Y12Mn5C15 (P-62m) by r²SCAN => ΔE_f -0.44 eV atom⁻¹
Ba3Cu9Zn2 (Immm) by r²SCAN => ΔE_f -0.04 eV atom⁻¹
HfZrTiPd4As4 (Pm) by r²SCAN => ΔE_f -0.83 eV atom⁻¹
AlCrS3 (Pnma) by r²SCAN => ΔE_f -1.17 eV atom⁻¹
LaMg2Sb2 (I4/mmm) by r²SCAN+rVV10 => ΔE_f -0.75 eV atom⁻¹
Mg2Cu3Ga4 (Fmmm) by r²SCAN => ΔE_f -0.15 eV atom⁻¹
Li4ZrS4 (C2/m) by r²SCAN => ΔE_f -1.62 eV atom⁻¹
Mg3Ni2Ag (P4/mmm) by r²SCAN => ΔE_f -0.12 eV atom⁻¹
MgFeRh4Zn2 (P4/mmm) by r²SCAN => ΔE_f -0.42 eV atom⁻¹
NaCu2AcF8 (I422) by r²SCAN+U => ΔE_f -2.94 eV atom⁻¹
V5Ru6Ge (P2/m) by r²SCAN => ΔE_f -0.36 eV atom⁻¹
YPt3Sb (I4mm) by r²SCAN => ΔE_f -0.83 eV atom⁻¹
LaFeGeSi (P21/m) by r²SCAN => ΔE_f -0.61 eV atom⁻¹
Y2AuZn (P4/mmm) by r²SCAN => ΔE_f -0.66 eV atom⁻¹
Y2IrSi (Amm2) by r²SCAN => ΔE_f -0.93 eV atom⁻¹
C5H8Cu2N4 (Pna21) by r²SCAN+rVV10 => ΔE_f -0.01 eV atom⁻¹
Nb9WO25 (P4/n) by r²SCAN+U => ΔE_f -2.91 eV atom⁻¹
Ag4Al (P213) by r²SCAN => ΔE_f -0.06 eV atom⁻¹
YSc2Mg (I4/mmm) by r²SCAN => ΔE_f 0.00 eV atom⁻¹
BaTm2NiO5 (Immm) by r²SCAN+U => ΔE_f -3.20 eV atom⁻¹
NH4B3H8 (Cmcm) by r²SCAN+rVV10 => ΔE_f -0.17 eV atom⁻¹
TiO (P1) by r²SCAN+U => ΔE_f -2.57 eV atom⁻¹ [measured: TiO (cubic, Fm-3m): formation enthalpy -518.6 kJ/mol, or -2.687 eV/atom (298 K)]
Ba2Pd2Ga (C2/c) by r²SCAN => ΔE_f -0.64 eV atom⁻¹
CaYO2Cl (C2/m) by r²SCAN => ΔE_f -3.38 eV atom⁻¹
V3C2 (P21/m) by r²SCAN => ΔE_f -0.53 eV atom⁻¹
Ni14IrZn (Amm2) by r²SCAN => ΔE_f 0.00 eV atom⁻¹
Cu3MgO4 (Pmm2) by r²SCAN+U => ΔE_f -1.33 eV atom⁻¹
ordered Cu3Ge0.25Si0.75 (P4/mmm) by r²SCAN => ΔE_f -0.02 eV atom⁻¹
MgZn4Bi (F-43m) by r²SCAN => ΔE_f 0.08 eV atom⁻¹
RbNaCeO3 (P21/m) by r²SCAN => ΔE_f -2.56 eV atom⁻¹
C10H4AgN2S8 (Pnnm) by r²SCAN+rVV10 => ΔE_f 0.30 eV atom⁻¹
ordered SnTe0.25Se0.75 (Pm) by r²SCAN+rVV10 => ΔE_f -0.39 eV atom⁻¹